Simulation summary

According to LAK on r2SCAN geometries, an O atom (bonded to 2 In, 1 Ga and 1 Zn; 2.80 Å from the defect) at interstitial H (charge -1; as a hydroxyl; nearest metals Ga at 2.5 Å, Ga at 2.7 Å, In at 2.7 Å, Zn at 2.7 Å and Ga at 2.8 Å) in non-crystalline InGaZnO₄ (remark: such values missed their lab check; a learned potential made the glass; it may ionize in a larger cell; metals trap two of the electrons, and in HSE06 such forms are almost never as stable as charge +1; includes a lasting rearrangement of the glass) has an electric quadrupole coupling constant C_Q of the O-17 nucleus of -1.92 MHz.